Simulation summary

We ran r²SCAN+rVV10 on GaCl3 adsorbed on a full inhibitor layer of butanethiol (bound by BuSH → C4H9S* + ½ H2; 5.6 per nm²), less one molecule per cell, on bare TiN(100) (1.78 nm² cell) (remark: the reference layer relaxed to a lower form) and found that its shortest distance from the molecule's Ga to an inhibitor's H is 2.35 Å, its height of the precursor Ga atom above the topmost heavy atom of the undisturbed layer is 1.4 Å and its net Bader charge on the adsorbed molecule is -0.02 e.